Q: What does ωB97M-V//ωB97X-D3(BJ) give for gaseous BF(OH2) (name: aquafluoroboron)?
A: The proportion of B 2s character in the vertically ionised molecular orbital is 63 %, the proportion of O 2p character in the vertically ionised molecular orbital is 15 %, the proportion of B 2p character in the vertically ionised molecular orbital is 15 %, the fraction of the orbital vacated by vertical ionization not spanned by the occupied free-atom shells is 4 % and the root-mean-square (RMS) radius of the orbital from which the electron is removed in vertical ionization is 1.6 angstrom.

Task: estimate the rev-vdW-DF2 result for substitutional Fe on the Mo site in freestanding 2H-MoSe2 monolayer (remark: such values missed their lab check).
Answer: trap level Et − Ev (0/-) 1.22 eV, trap depth Ec − Et (0/-) 0.28 eV, ε(0/-1) − E_vac -4.32 eV, trap level Et − Ev (-/2-) 2.22 eV, trap depth Ec − Et (-/2-) -0.72 eV and ε(-1/-2) − E_vac -3.32 eV

Q: What does scalar-relativistic ωB97M-V give for an isolated pair of neutral Ga and Pb atoms (lowest electronic state found, classical scattering by the repulsive part of the potential, by centre-of-mass energy) (remark: not checked against measurements)?
A: The σm at 100 eV is 4.86 Å², the σm at 300 eV is 3.17 Å², the σm at 1000 eV is 1.80 Å² and the σm at 3000 eV is 0.991 Å².

Q: What does RPBE//r²SCAN+rVV10 give for the reaction Ge2H5* → GeH2* + GeH3* (decomposition of an adsorbed fragment; the group's GeH3 moves to a surface Si atom that is two bonds from its site, and its Ge atom bonds to a surface Si atom that is three or more bonds from its site) at the two atoms of one dimer (Si-Ge2H5 and Si-H) on Si(001) 2×1 surface without co-adsorbates (2.36 nm² cell) (remark: r2SCAN+rVV10 missed its lab check on barriers; other bonds change too; the path was followed in a higher electronic state; the surface rearranged as it relaxed)?
A: The activation energy relative to the initial point of the path is 1.30 eV and the reverse barrier from an intermediate is 0.48 eV.

Q: What does HSE06 give for the point defect Cr(Sc) in Al7 N8 Sc1 (Cm) (an ordered alloy) (remark: a charge may not be stable; this method missed its lab check)?
A: The lower limit of the stable charge states is -2 e.

Task: estimate the HISS result for nitrogen incorporated in place of oxygen in an amorphous In-Zn-O network (In-to-Zn ratio of 5 to 1) (at an O site originally bonded to In at 2.04 Å, In at 2.11 Å, In at 2.15 Å, Fermi level at the conduction band minimum, against ½N2 and ½O2) (remark: a learned potential made the glass; not checked against measurements, and a related check on crystals missed; one site in one model).
Answer: formation energy of the defect in the +1 charge state 6.18 eV and formation energy of the defect in the -1 charge state 4.04 eV

Task: estimate the rev-vdW-DF2 result for the dissociation of adsorbed SiH2I2 into adsorbed SiHI2 and adsorbed H on the Ru/Si-terminated (110) surface of CsCl-type RuSi (remark: the barrier may be too low, as DFT didn't follow the whole path; it probably has a faster way to split; the saddle is mainly another motion than the bond's breaking).
Answer: transition-state Si–H bond length for the bond being broken 3.05 angstrom, transition-state imaginary-mode wavenumber with immobile slab atoms, sign dropped 20 1/cm, net Bader charge of the adsorbate at the transition state -0.24 e and ZPVE correction to the forward barrier height -0.03 eV

Q: What does HSE06 give for Cu on Hf's site in HfZrO4 (Pc) (polar orthorhombic phase, Hf and Zr in alternate (001) planes, charge 0, spin 3/2, about C1 symmetry, nucleus: Zr with 7 O at 2.03 to 2.29 Å, 3.62 Å from the atom with the most spin) (remark: not checked against measurements; a lower, rearranged state exists; the sign means little, as η is near 1)?
A: The e²qQ/h (⁹¹Zr) is -20.5 MHz and the EFG asymmetry parameter η is 0.99.

Task: estimate the B2GP-PLYP-D3(BJ)//ωB97X-D3(BJ) result for gas-phase dissociative attachment (e + As(OH)3 → OH + As(OH)2⁻) (remark: not checked against measurements).
Answer: 0 K thermochemical threshold energy 3.15 eV

Q: What does r²SCAN+rVV10 give for the reaction Si-CH3 + HF → Si-F + CH4 of one molecule with one Si-CH3 bond in organosilicate glass (SiCOH) with two methyl groups to three Si (modelled as Si27C18O45H54) (at one 1.83 Å bond picked as typical, with the attacked Si bonded to 3 O and 1 C, and the leaving C to 3 H and 1 Si at angles of 108°, 111° and 113° to the bond) (remark: this method missed its lab check on reaction energies; the glass is a bond-switching model)?
A: The reaction energy ΔE (from the isolated molecule and bare glass, byproduct released as gas, negative if favorable) is -1.61 eV.

Q: What does scalar-relativistic r²SCAN give for a pair of neutral F and Sc atoms in vacuum (lowest electronic state found, spin-unrestricted)?
A: The difference between the numbers of majority- and minority-spin electrons at 0.4 Å is 2, the difference between the numbers of majority- and minority-spin electrons at 0.45 Å is 2, the difference between the numbers of majority- and minority-spin electrons at 0.6 Å is 2, the difference between the numbers of majority- and minority-spin electrons at 0.7 Å is 2, the difference between the numbers of majority- and minority-spin electrons at 0.8 Å is 2 and the difference between the numbers of majority- and minority-spin electrons at 0.9 Å is 2.

Task: estimate the CCSD(T)//ωB97X-D3(BJ) result for the EI fragmentation InF(NH2)2 + e⁻ → [NH2]⁺ + InF(NH2) + 2e⁻ (gas phase) (remark: not checked against measurements).
Answer: 0 K thermochemical threshold energy 14.15 eV

Q: What does HSE06 on r²SCAN geometries give for a Ga atom (bonded to 5 O; 3.24 Å from the defect) at an O vacancy holding one H (charge +1; as H on metal; the missing O was bonded to 3 In and 1 Ga; nearest metals Ga at 1.8 Å, In at 2.3 Å, In at 2.4 Å, Ga at 3.2 Å and In at 3.3 Å) in non-crystalline In-Ga oxide of metal composition In:Ga = 1:1 (remark: such values missed their lab check; a learned potential made the glass)?
A: The ⁷¹Ga NMR quadrupolar coupling parameter C_Q is -15.0 MHz.

Q: What does HSE06 on r²SCAN geometries give for Ti-doped β-Ga2O3 (C2/m, 8.33% of Ga sites substituted, 3.2×10²¹ cm⁻³) (periodic array of neutral dopants, site beside 6 O, at the undoped r2SCAN lattice, no spin-orbit coupling) (remark: not checked against measurements; one dopant per cell can't show mixed charge states)?
A: The free carriers per dopant in the host bands is 0.00.

Task: estimate the r²SCAN+rVV10 result for the ligand transfer O* + NbF5 → O-NbF4* + F*, which hands F to a top In atom (originally bonded to 5 O) on clean In2O3(111) surface of the bixbyite phase (1.78 nm² cell) (remark: not checked against measurements; a higher saddle may lie on the way).
Answer: reaction barrier with respect to the adsorbed reactant 1.05 eV, TS energy relative to separated reactants -1.51 eV and reverse barrier 0.59 eV

Task: estimate the PBEsol result for polar orthorhombic (Pca21) Hf0.5Zr0.5O2 with Ge on 6.25% of the cation sites and uncompensated vacancies on 1.56% of the O sites (stress-free, one quasi-random Hf15Zr15Ge2O63 cell, single domain, axis 1 the long one and 3 along the polarization as counted from fluorite) (remark: not checked against measurements).
Answer: piezoelectric coefficient d33 -2.8 pm/V, piezoelectric coefficient d31 -3.0 pm/V, piezoelectric coefficient d32 -2.3 pm/V, piezoelectric coefficient d15 -7.5 pm/V, piezoelectric coefficient d24 12.1 pm/V and thin-film piezoelectric coefficient d33,f along c, substrate-clamped -4.52 pm/V